* α-cristobalite SiO2(101) with 2.4 -OSi(CH3)3 nm⁻² and 2.4 OH nm⁻², etch step (*O)Si(CH3)3 + HF(g) + MeOH(g) → (*O)SiF(CH3)2 + CH3OH(g) + CH4(g) (HF replacing CH3, with MeOH as the proton's relay), surface area of 1.63 nm² per cell: rev-vdW-DF2//r2SCAN+rVV10 (remark: not checked against measurements; a better way to the gas may need less) desorption energy (E_des) of both product molecules 0.87 eV